| formula | case | theory | remark | result |
|---|---|---|---|---|
| amorphous form of InGaZnO4 | Zn atom (bonded to 4 O at 1.94 to 1.99 Å), quenched structure 5, no defects | LAK on r2SCAN geometries | such values missed their lab check; a learned potential made the glass | ⁶⁷Zn quadrupolar coupling constant C_Q 24.6 MHz |
| amorphous phase of In-Ga-Zn-O with 1:1:4 cation stoichiometry | Zn atom (bonded to 4 O; 2.51 Å from the defect) at interstitial H (charge +1; as a hydroxyl; nearest metals Zn at 2.5 Å, In at 2.6 Å, Ga at 2.7 Å, In at 2.8 Å and Zn at 2.9 Å) | r²SCAN | such values missed their lab check; a learned potential made the glass | ⁶⁷Zn quadrupolar coupling constant C_Q -15.7 MHz; EFG asymmetry parameter η 0.85 |
| amorphous phase of In-Ga-Zn-O with 3:1:2 cation stoichiometry | Zn atom (bonded to 4 O at 1.95 to 2.12 Å), quenched structure 3, no defects | r²SCAN | such values missed their lab check; a learned potential made the glass | ⁶⁷Zn quadrupolar coupling constant C_Q 34.0 MHz; EFG asymmetry parameter η 0.46 |
| amorphous In-Zn-O with In:Zn = 1:3 | Zn atom (bonded to 4 O; 3.87 Å from the defect) at an O vacancy holding one H (charge +1; as H on metal; the missing O was bonded to 2 In and 2 Zn; nearest metals Zn at 1.8 Å, Zn at 2.3 Å, In at 2.5 Å, In at 2.6 Å and Zn at 2.8 Å) | r²SCAN | such values missed their lab check; a learned potential made the glass | ⁶⁷Zn quadrupolar coupling constant C_Q 16.6 MHz; EFG asymmetry parameter η 0.61 |
| amorphous Ga-Zn oxide (Ga:Zn = 1:1) | Zn atom (bonded to 3 O; to 4 O without the defect; 2.64 Å from the defect) at an O vacancy (charge 0; the missing O was bonded to 2 Ga and 2 Zn; nearest metals Zn at 1.7 Å, Ga at 1.8 Å, Ga at 1.8 Å, Zn at 2.6 Å and Zn at 3.1 Å) | r²SCAN | such values missed their lab check; a learned potential made the glass | ⁶⁷Zn quadrupolar coupling constant C_Q 53.3 MHz; EFG asymmetry parameter η 0.05 |
| amorphous phase of In-Ga-Zn-O with 5:1:3 cation stoichiometry | Zn atom (bonded to 4 O at 1.89 to 2.06 Å), quenched structure 3, no defects | LAK on r2SCAN geometries | such values missed their lab check; a learned potential made the glass | ⁶⁷Zn quadrupolar coupling constant C_Q 24.0 MHz |